{"compound": "Mn3Al2B2", "space_group": "P2/m", "system": "(001) surface", "method": "r2SCAN", "surface energy [J/m2]": 1.9}
{"compound": "RhCu2Ga7 (101)", "space_group": "P4/mnc", "method": "r2SCAN", "surface energy [J/m2]": 0.9}